Calculated properties

Within r2SCAN, LuCuW₂O₈ (lutetium copper tungsten oxide) [P2/c] is found to have a ΔE_f of -2.45 eV per atom.
Within r2SCAN+rVV10, Tl₅AtCl₄ [C2/m] is found to have a ΔE_f of -1.05 eV per atom.
La2NiScSe5 [Cmc21] was studied in r2SCAN, where its ΔE_f equals -1.86 eV per atom.
NiCoSe₄ (nickel cobalt selenide) [C2/m] was studied in r2SCAN+rVV10, where its ΔE_f equals -0.34 eV per atom.
MgPd4Bi [C2/m] was studied in r2SCAN, where its ΔE_f equals -0.37 eV per atom.
Ti2Fe2Ir2ZnAl [P-4m2] was studied in r2SCAN, where its ΔE_f equals -0.58 eV per atom.
Mg2Pt3Si [R-3m] was studied in r2SCAN, where its ΔE_f equals -0.87 eV per atom.
Within r2SCAN+rVV10, bismuth telluride [R3̄c] is found to have a ΔE_f of -0.16 eV per atom. As measured, Bi2Te3 (R-3m) has a formation enthalpy of -0.16 eV/atom (298 K).
BaMn₂FeSi₂O₉ [C2] was studied in r2SCAN+U, where its ΔE_f equals -2.64 eV per atom.
Within r2SCAN, SrAgGa6 [P4/mmm] is found to have a ΔE_f of -0.29 eV per atom.
intermetallic Y₅Mg₂Fe₂ [Cmce] was studied in r2SCAN, where its ΔE_f equals 0.07 eV per atom.
intermetallic BaMg₄Pd₂ [P4₂/mnm] was studied in r2SCAN, where its ΔE_f equals -0.46 eV per atom.
YCo₂Al₂B (yttrium cobalt aluminum boride) [P4/mmm] was studied in r2SCAN, where its ΔE_f equals -0.47 eV per atom.
Within r2SCAN+rVV10, C10H14O2 [P21/c] is found to have a ΔE_f of -0.21 eV per atom.
Within r2SCAN, Hf₂ZrInB (hafnium zirconium indium boride) [P4/mmm] is found to have a ΔE_f of -0.47 eV per atom.
intermetallic Mg₃NiIr₂ [Cmmm] was studied in r2SCAN, where its ΔE_f equals -0.26 eV per atom.
Ac₂Sc₂Ge₂C [I4/mmm] was studied in r2SCAN, where its ΔE_f equals -0.90 eV per atom.
Within r2SCAN, Sc4MgCu2Au [R-3m] is found to have a ΔE_f of -0.33 eV per atom.
Within r2SCAN, intermetallic Ni₅CuIn₂ [Pbam] is found to have a ΔE_f of -0.04 eV per atom.
FrTbTe₂ (francium terbium telluride) [R3̄m] was studied in r2SCAN+rVV10, where its ΔE_f equals -1.63 eV per atom.
LaNiAgGe₂ (lanthanum nickel silver germanide) [I4̄m2] was studied in r2SCAN, where its ΔE_f equals -0.52 eV per atom.
Within r2SCAN+rVV10, CsPmCdSe₃ (cesium promethium cadmium selenide) [Cmcm] is found to have a ΔE_f of -1.61 eV per atom.
SrMn₂B₆ (strontium manganese boride) [Immm] was studied in r2SCAN, where its ΔE_f equals -0.40 eV per atom.
Within r2SCAN, BaMgIn2Al [I-4m2] is found to have a ΔE_f of -0.41 eV per atom.